DFT results

compound, space group, case, method, remark, orientationally averaged effective hole mass (harmonic average) [m0]
NaCuCdS2, "P3m1, #156", at 6 GPa, DFT-r2SCAN, doubtful, 0.389
Sr6TeS4Se, "C2/m, #12", at 1.5 GPa, DFT-r2SCAN, -, 0.532
C6H8B2O4, P-1, -, r2SCAN+rVV10, doubtful, 1.694
YSc2Ga3N6, Cm, on the lattice of YSc2In3N6, DFT (LDA), "doubtful: a control may not isolate what it is meant to, or may not be quite as described", 0.648